Simulation summary

1. elemental silicon (space group No. 227), Si-site C at a perfect (undissociated) screw dislocation, Burgers vector 1/2⟨110⟩, line along ⟨110⟩, core structure: glide set, reconstructed with a double period, one defect per 15.4 Å of line: dielectric-dependent r²SCAN hybrid on r²SCAN geometries (remark: the same calculation in r2SCAN missed its lab check) binding energy to the dislocation (positive if they attract, charge 0) 0.29 eV